DFT results

rutile TiO2 with 2 Sc for Ti and 2 Sb for Ti in 8 formula units, lowest arrangement found, stress-free, space group C2/m, the ideal rutile cell's axes a ≤ b
functional: PBEsol on r2SCAN+rVV10 geometries
remark: not checked against measurements
average BEC of Sb along a: 5.22 e
mean Sb BEC along b: 5.22 e
mean Sb Born charge Z* parallel to the c axis: 5.66 e
average BEC of O along a: -2.61 e
mean O BEC along b: -2.61 e
mean O Born charge Z* parallel to the c axis: -2.99 e